DFT results

tetragonal Cu2PtSc (P4/mmm) (at 10 GPa) was studied in AM05, where its density of states within about 0.2 eV of the Fermi level equals 0.632 states/eV per atom and its mean Fermi velocity equals 4.028 10⁵ m/s. hexagonal CoIrV (P6_3/mmc) (+1.5% biaxial strain in the (0001) plane) was studied in MS2, where its density of states within about 0.2 eV of the Fermi level equals 0.658 states/eV per atom. Within LDA, tetragonal FeMnS2 (P-4m2) is found to have a density of states within about 0.2 eV of the Fermi level of 1.437 states/eV per atom, a mean Fermi velocity of 1.798 10⁵ m/s, a spin polarisation near the Fermi level of -29.44 % and a largest spin moment on one atom of 0.650 μB. cubic Cu4RhTi (F-43m) was studied in SOGGA, where its density of states within about 0.2 eV of the Fermi level equals 0.745 states/eV per atom. Within OFR2, monoclinic Nb2PdS4Se2 (C2/m) (-0.5% uniaxial strain along [010]) is found to have a density of states within about 0.2 eV of the Fermi level of 0.167 states/eV per atom. rhombohedral V3WZr2 (R-3m) was studied in r²SCAN+rVV10+SOC, where its density of states within about 0.2 eV of the Fermi level equals 1.397 states/eV per atom. Within PBEsol, LiSr2NTe (P4/mmm) (on the lattice of LiCa2NTe) is found to have a density of states within about 0.2 eV of the Fermi level of 0.177 states/eV per atom. tetragonal Cu2Ni (I4/mmm) (on the lattice of PdCu2) was studied in r²SCAN+rVV10, where its density of states within about 0.2 eV of the Fermi level equals 0.526 states/eV per atom and its mean Fermi velocity equals 4.608 10⁵ m/s. Pt4CuAl3 (P4/mmm) (on the lattice of Ni4CuAl3) was studied in HSE12s, where its density of states within about 0.2 eV of the Fermi level equals 0.252 states/eV per atom. orthorhombic Pd2GeSi (Pmc2_1) was studied in r2SCAN, where its density of states within about 0.2 eV of the Fermi level equals 0.230 states/eV per atom. Hf4C3N (P4/mmm) was studied in vdW-DF-cx, where its density of states within about 0.2 eV of the Fermi level equals 0.183 states/eV per atom. tetragonal Al4Si (I4/m) was studied in LDA, where its density of states within about 0.2 eV of the Fermi level equals 0.392 states/eV per atom. Within HSE06, tetragonal HfY2N3 (I4/mmm) is found to have a density of states within about 0.2 eV of the Fermi level of 0.158 states/eV per atom. Within r²SCAN+rVV10, trigonal Al3CuNiPt (P3m1) (+1.2% uniaxial strain along [1-100]) is found to have a density of states within about 0.2 eV of the Fermi level of 0.237 states/eV per atom and a uniaxial stress, positive in tension of 1.545 GPa. Within HSE06, trigonal Pb3Sn3Si2 (P3m1) (+0.5% biaxial strain in the (0001) plane) is found to have a density of states within about 0.2 eV of the Fermi level of 0.145 states/eV per atom, an energy relative to the unstrained cell of 0.483 meV/atom and a mean in-plane stress, positive in tension of 0.478 GPa. tetragonal PtTa2 (I4/mcm) was studied in HSE12, where its density of states within about 0.2 eV of the Fermi level equals 0.421 states/eV per atom.